{"formula": "In₄Ga₄S₃Se₅", "sg": "P3m1, trigonal", "case": "+6.75% shear strain between [1-100] and [0001]", "xc": "r²SCAN+D3(BJ)", "remark": "doubtful: the cell's symmetry or starting geometry may have kept it from a lower structure", "hole effective mass (harmonic mean over directions) [mₑ]": 0.335}
{"formula": "ScGaO₃ (scandium gallium oxide)", "sg": "C2/m, monoclinic", "xc": "DFT (PBEsol)", "remark": "doubtful", "hole effective mass (harmonic mean over directions) [mₑ]": 1.354}
{"formula": "SnZrN₂ (tin zirconium nitride)", "sg": "Ima2, orthorhombic", "xc": "DFT (PBEsol)", "hole effective mass (harmonic mean over directions) [mₑ]": 0.599}
{"formula": "GaAl₂P₃ (gallium aluminum phosphide)", "sg": "I4̄m2, tetragonal", "case": "-1% biaxial strain in the (100) plane", "xc": "rSCAN", "hole effective mass (harmonic mean over directions) [mₑ]": 0.346, "E_strain [meV atom⁻¹]": 2.590, "mean in-plane stress σ∥ (positive = tensile) [GPa]": -1.959}